Computed values

Crystal; Space group; Theory; Density of states at the Fermi level with spin-orbit coupling [per eV per atom]
CaIrZnGa; C2/m, No. 12; DFT-r2SCAN; 0.38